formula, symmetry, method, remark, alloy formation enthalpy from the P-43m parent compounds BeZn3Se4 and BeCd3Se4 [meV/atom]
beryllium zinc cadmium selenide (BeZn2CdSe4), P-42m, LDA, doubtful: it includes the strain energy of another functional's geometry, 14.26